At the r²SCAN level, a Zn atom (neighbours O at 2.00, 2.13 and 2.14 Å; H at 1.65 Å; nearest metal Zn at 2.81 Å; 1.65 Å from the defect) at an O vacancy holding one H (charge 0; as H on metal; the missing O was bonded to 1 Ga and 2 Zn; nearest metals Zn at 1.7 Å, Ga at 1.9 Å, Zn at 2.3 Å, Zn at 3.2 Å and Zn at 3.4 Å) in amorphous ternary oxide containing gallium and zinc in a mole ratio of 1 to 2 (remark: not checked against measurements; a learned potential made the glass; it may ionize in a larger cell; the isotropic part lacks core polarization; this form is never the stable one in HSE06) shows an isotropic part of the ⁶⁷Zn hyperfine interaction of -0.5 MHz, a principal ⁶⁷Zn HFCC (smallest in magnitude) of -1.7 MHz, a ⁶⁷Zn hyperfine principal value (intermediate in magnitude) of -7.7 MHz and a largest-magnitude principal value of the ⁶⁷Zn hyperfine tensor of 7.8 MHz.